(101)-oriented alpha-cristobalite SiO2 with 4.9 Q3 Si-OH surface sites per nm², band of the O-H stretch of weakly hydrogen-bonded OH bonded to Si (the 3rd highest in wavenumber of 3 such; one mode per cell) at the reacting site after the step Zr-O-H* + HfCl4 → Zr-O-HfCl3* + HCl (earlier: ZrCl4 binds at O-H and loses Cl as HCl, then H2O replaces the grafted group's Cl with OH, releasing HCl (three times)), cell area 1.6 nm² / rev-vdW-DF2 (remark: the product may have lower forms) / mean length of the stretching bonds: 0.983 Å